LAK with a full core hole on r2SCAN geometries predicts that an O atom (of a hydroxyl; neighbours Zn at 2.09 Å (which has 4 O), Zn at 2.11 Å (4 O), In at 2.26 Å (6 O); H at 0.975 Å; 0.98 Å from the defect) at interstitial H (charge +1; as a hydroxyl; nearest metals Zn at 2.4 Å, In at 2.5 Å, Zn at 2.6 Å, Ga at 3.3 Å and Ga at 3.7 Å) in InGaZnO4 in a low-density amorphous state at 4.75 g/cm³ (broadening of 1 eV, energy axis shifted so the ZnO peak matches experiment) (remark: not checked against measurements; a learned potential made the glass) has an O K-edge σ_abs at peak 1 of 3 of 1.39 Mb, a maximum cross-section σ_max of O K-edge absorption peak 2 of 3 of 1.42 Mb and an oxygen K-edge X-ray absorption cross section at peak 3 of 3 of 0.65 Mb.